Calculated properties

crystal & symmetry & case & functional & remark & result \\
\hline
Al2B4N3P3 & C222 & neutral N vacancy (next to 2 B), supercell size: 48 atoms & DFT (LDA) & doubtful & total spin moment per cell 0.369 Bohr magnetons; largest single-site spin moment (m_max) 0.089 Bohr magnetons \\
Cu4MnSe4 & I-42m & neutral Cu interstitial, supercell size: 36 atoms & HISS & - & total spin moment per cell 13.14 Bohr magnetons; largest single-site spin moment (m_max) 4.263 Bohr magnetons \\
CsScHgF6 & P312 & neutral H in an interstitial position, supercell size: 27 atoms & DFT-PBEsol & - & total spin moment per cell 1 Bohr magnetons; largest single-site spin moment (m_max) 0.294 Bohr magnetons \\
MoIr2Co & Amm2 & neutral Ir vacancy (site 2 of 3), supercell size: 32 atoms & DFT-HSE06 & doubtful & total spin moment per cell 12.02 Bohr magnetons \\
monoclinic lanthanum niobate & - & Ca-on-La substitution, on 1 of 4 sublattice sites & BEEF-vdW & doubtful: the moment doesn't fit the electron count, so bands are partly filled on this k-mesh & total spin moment per cell 0.895 Bohr magnetons; largest single-site spin moment (m_max) 0.088 Bohr magnetons \\
Hg4Se3Te & Pmn21 & neutral Hg vacancy (site 1 of 3), supercell size: 32 atoms & AM05 & doubtful: the moment doesn't fit the electron count, so bands are partly filled on this k-mesh & total spin moment per cell 1.121 Bohr magnetons; largest single-site spin moment (m_max) 0.053 Bohr magnetons \\
Hf4S3Se4Te & Pm & neutral S vacancy (site 2 of 3), supercell size: 24 atoms & rVV10 & doubtful: the moment doesn't fit the electron count, so bands are partly filled on this k-mesh & total spin moment per cell 1.507 Bohr magnetons; largest single-site spin moment (m_max) 0.177 Bohr magnetons \\
MgC2 (magnesium acetylide) & P42/mnm & Cu-on-Mg substitution, on 1 of 16 sublattice sites & DFT-PBEsol & - & total spin moment per cell 1 Bohr magnetons; largest single-site spin moment (m_max) 0.454 Bohr magnetons \\